When an O atom (bonded to 2 In, 1 Ga and 1 Zn at 1.83 to 2.23 Å) in melt-quenched amorphous InGaZnO4 (quench rate 270 K/ps) (defect-free, quenched sample 6) is calculated with LAK on r²SCAN geometries (remark: such values missed their lab check; a learned potential made the glass; the sign means little, as η is near 1), the nuclear quadrupole coupling constant C_Q of ¹⁷O is 2.88 MHz.